Computed values

When the gas-phase reaction AlH2(vinyl) → AlH + C2H4 is calculated with ωB97M(2)//PBE0-D3(BJ) (remark: not checked against measurements), the ΔH_298K for the reaction is 122.0 kJ mol⁻¹.
When gas-phase silyl group transfer between InCl3 and SiH4 producing In(SiH3)Cl2 and HCl is calculated with PBE0-D3(BJ)//ωB97X-D3(BJ) (remark: not checked against measurements), the 298 K reaction enthalpy is 45.0 kJ mol⁻¹.
We ran ωB97M-V//ωB97X-D3(BJ) on Al(CH3)3 + (CH3)3CNH2 → Al((CH3)3CNH)(CH3)2 + CH4 (protonolysis, gas phase) and found that its 298 K reaction enthalpy is -98.3 kJ mol⁻¹, its Δ_rG(100 °C, 1 bar) is -85.4 kJ mol⁻¹, its Δ_rG(200 °C, 1 bar) is -81.8 kJ mol⁻¹, its Δ_rG(300 °C, 1 bar) is -78.1 kJ mol⁻¹ and its Δ_rG(400 °C, 1 bar) is -74.3 kJ mol⁻¹.
We ran PBE0-D3(BJ) on the gas-phase reaction CH2CHC(O)CHCHCCH → CHCCHCHCO + CH2CH (remark: not checked against measurements) and found that its ΔH_298K of reaction is 348.7 kJ mol⁻¹ and its ΔS_reaction (T = 298 K, P = 1 bar) is 192 J/(mol K).
We ran ωB97M(2)//PBE0-D3(BJ) on the gas-phase reaction Mo(EtCp)(CO)2(NO) + H2 → MoH(CO)2(NO) + EtCpH (remark: not checked against measurements) and found that its ΔH_298K for the reaction is 335.5 kJ mol⁻¹.
We ran ωB97M-V//ωB97X-D3(BJ) on gas-phase ligand exchange between PtCl2(CO)2 and AlH(CH3)2 to form PtHCl(CO)2 and Al(CH3)2Cl (remark: not checked against measurements) and found that its 298 K reaction enthalpy is -154.3 kJ mol⁻¹, its Δ_rG(100 °C, 1 bar) is -159.5 kJ mol⁻¹, its Δ_rG(200 °C, 1 bar) is -160.9 kJ mol⁻¹, its Δ_rG(300 °C, 1 bar) is -162.2 kJ mol⁻¹ and its Δ_rG(400 °C, 1 bar) is -163.5 kJ mol⁻¹.
We ran ωB97M(2)//PBE0-D3(BJ) on the gas-phase reaction Ru3(CO)12 → Ru3(CO)11 + CO (remark: the same calculation in ωB97M-V missed its lab check; far from the other functionals) and found that its ΔH_298K of reaction is 179.5 kJ mol⁻¹.
We ran r²SCAN-D4//ωB97X-D3(BJ) on the gas-phase reaction Hf(CH3)2Cp2 + Si(O)(OSiH3)2 → Hf(OSi(OSiH3)2(cyclo[CHCHCHCHCH]))(CH3)2Cp (second reactant: a molecular model of a silanone, which is an Si=O; surface modeled: silica) (remark: not checked against measurements) and found that its 298 K reaction enthalpy is -235.9 kJ mol⁻¹.
We ran CCSD(T)//PBE0-D3(BJ) on the gas-phase reaction Zr(NMe2)3(O2CH) → ZrH(NMe2)3 + CO2 (remark: not checked against measurements) and found that its ΔH_298K for the reaction is 185.7 kJ mol⁻¹.
We ran CCSD(T)//PBE0-D3(BJ) on the gas-phase reaction MgCp2 + HF → MgCpF + CpH (remark: not checked against measurements) and found that its ΔH_298K for the reaction is -26.6 kJ mol⁻¹.
We ran ωB97M(2)//PBE0-D3(BJ) on the gas-phase reaction Se(SiMe3)2 + HF → Se(SiMe3)F + SiHMe3 (remark: not checked against measurements) and found that its ΔH_298K for the reaction is 192.7 kJ mol⁻¹.
When the gas-phase reaction Ge(NMe2)4 + HF → GeF(NMe2)3 + HNMe2 is calculated with r²SCAN-D4//PBE0-D3(BJ) (remark: not checked against measurements), the ΔH_298K for the reaction is -67.0 kJ mol⁻¹.
When the gas-phase reaction Al(CH2CHCH2)(CH3)2 → AlH(CH3)2 + CH2CCH2 is calculated with rev-vdW-DF2//PBE0-D3(BJ) (remark: the same calculation in ωB97M-V missed its lab check), the ΔH_298K of reaction is 162.0 kJ mol⁻¹.
When the gas-phase protolysis Pt(MeCp)(CH3)3 + HCOOH → Pt(HCOO)(CH3)3 + MeCpH (MeCpH: 1-methylcyclopentadiene) is calculated with ωB97M-V//ωB97X-D3(BJ) (remark: this method missed its lab check on transition metals' reaction enthalpies), the 298 K reaction enthalpy is 52.2 kJ mol⁻¹, the Δ_rG(100 °C, 1 bar) is 49.0 kJ mol⁻¹, the Δ_rG(200 °C, 1 bar) is 47.6 kJ mol⁻¹, the Δ_rG(300 °C, 1 bar) is 46.1 kJ mol⁻¹ and the Δ_rG(400 °C, 1 bar) is 44.5 kJ mol⁻¹.
We ran PW6B95-D3(BJ)//ωB97X-D3(BJ) on the gas-phase protolysis CuI + CH3OH → Cu(CH3O) + HI (remark: the same calculation in ωB97M-V missed its lab check on transition metals' reaction enthalpies) and found that its 298 K reaction enthalpy is 175.7 kJ mol⁻¹.
When the gas-phase reaction Mo(CO)5 + Si(OH)(CH3)(OSiH3)2 → MoH(OSi(CH3)(OSiH3)2)(CO)5 (second reactant: a molecular model of a silanol beside a methyl; surface modeled: a low-k organosilicate) is calculated with PBE0-D3(BJ)//ωB97X-D3(BJ) (remark: not checked against measurements; the product's new H bridges the metal and a ligand's carbon), the 298 K reaction enthalpy is 21.1 kJ mol⁻¹.
When the gas-phase reaction Co(iPr-dad)2 → Co(CH3CH(CH3)NCHCHNCHCH3)(iPr-dad) + CH3 (iPr-dad: 1,4-diisopropyl-1,4-diazabutadiene) is calculated with rev-vdW-DF2//PBE0-D3(BJ) (remark: not checked against measurements), the ΔH_298K of reaction is 222.2 kJ mol⁻¹.
We ran PBE0-D3(BJ) on the gas-phase reaction InMe2Cl + NH3 → InMeCl(NH2) + CH4 (remark: not checked against measurements) and found that its ΔH_298K for the reaction is -27.4 kJ mol⁻¹ and its entropy of reaction, ΔS_rxn (T = 298 K, P = 1 bar) is -4 J/(mol K).
When the gas-phase reaction cyclo[CH2CH2CH2CH2CH2CH2CH2CH2] → cyclo[CH2CH2CH2CH2CH2CH2CHCH] + H2 is calculated with ωB97M(2)//PBE0-D3(BJ) (remark: not checked against measurements), the ΔH_298K of reaction is 122.3 kJ mol⁻¹.
When the gas-phase reaction Rh(CH2CHCH2)(CO)2 → Rh(CH2CHCH2)(CO) + CO is calculated with optB88-vdW//PBE0-D3(BJ) (remark: not checked against measurements), the ΔH_298K of reaction is 198.2 kJ mol⁻¹.
We ran r²SCAN-D4//PBE0-D3(BJ) on the gas-phase reaction GeMe3(nPr) → GeHMe3 + propene (remark: not checked against measurements) and found that its ΔH_298K for the reaction is 105.7 kJ mol⁻¹.
When Rh(acac) + SiH2Cl2 → Rh(SiH2Cl)(acac)Cl (oxidative addition, gas phase) (acac: acetylacetonate) is calculated with r²SCAN-D4//ωB97X-D3(BJ) (remark: the same calculation in ωB97M-V missed its lab check on transition metals' reaction enthalpies; a ground state's spin is unsure), the 298 K reaction enthalpy is -202.4 kJ mol⁻¹.
We ran PW6B95-D3(BJ)//ωB97X-D3(BJ) on gas-phase ligand exchange between Hf(CH3O)4 and Al(CH3)3 to form Hf(CH3O)3(CH3) and Al(CH3O)(CH3)2 (remark: not checked against measurements) and found that its 298 K reaction enthalpy is 25.2 kJ mol⁻¹.
We ran r²SCAN-D4//ωB97X-D3(BJ) on the addition reaction MoO2F2 + H2 → Mo(OH)2F2 in the gas phase (remark: not checked against measurements) and found that its 298 K reaction enthalpy is 95.7 kJ mol⁻¹.